According to transition-state theory on optB88-vdW//r2SCAN+rVV10, the reaction RuCpEt(CO)2 → Ru(C5H5)Et(CO)* + CO (RuCpEt(CO)2 = dicarbonyl(cyclopentadienyl)(ethyl)ruthenium) on (0001) surface of β-Si3N4 with 6.0 OH and 6.0 NH groups per square nanometre (1.50 nm² cell, gas at 10 Pa) (remark: r2SCAN+rVV10 missed its lab check on sticking probabilities; the slab has a lower form; with estimated vibrations) has a log10 of the forward rate constant from the adsorbed state (s⁻¹) at 250 °C of -6.8. At the transition-state theory on ωB97M-V//r2SCAN+rVV10 level, the reaction [C4H9S]* + HfCl4 → Cl* + [C4H9S]HfCl3 at a full inhibitor layer of butanethiol (bound by BuSH + OH* → C4H9S* + H2O; 3.3 per nm²), less one molecule per cell, on amorphous HfO2 with 6.7 OH per nm² (1.19 nm² cell, gas at 10 Pa) (remark: not checked against measurements; from a constrained structure, not a true saddle; one patch of a glass that a learned potential made; the constraint may raise the top; with estimated vibrations) shows a log10 of the forward rate constant from the adsorbed state (s⁻¹) at 250 °C of 6.8. According to transition-state theory on rev-vdW-DF2//r2SCAN+rVV10, the reaction MoOF4 → MoOF3* + F* at a full inhibitor layer of acetic acid (bound by AcOH + OH* → C2H3O2* + H2O; 3.4 per nm²) on amorphous SiO2 surface bearing 4.1 OH groups per nm² (1.45 nm² cell, gas at 10 Pa) (remark: not checked against measurements; one patch of a glass that a learned potential made; the slab has a lower form; with estimated vibrations) has a log10 of the forward rate constant from the adsorbed state (s⁻¹) at 400 °C of 0.8. According to transition-state theory on optB88-vdW//r2SCAN+rVV10, the reaction [C4H9S]* + Mo(MeCp)(CO)2(NO) → [C4H9S]Mo(MeCp)(CO)(NO)* + CO (Mo(MeCp)(CO)2(NO) = dicarbonyl(methylcyclopentadienyl)(nitrosyl)molybdenum) at a full inhibitor layer of butanethiol (bound by BuSH → C4H9S* + ½ H2; 5.6 per nm²), less one molecule per cell, on clean TiN(100) (1.78 nm² cell, gas at 10 Pa) (remark: not checked against measurements; an unconfirmed saddle; other bonds change too; the reference layer relaxed to a lower form; with estimated vibrations) has a log10 of the forward rate constant from the adsorbed state (s⁻¹) at 250 °C of -11.4.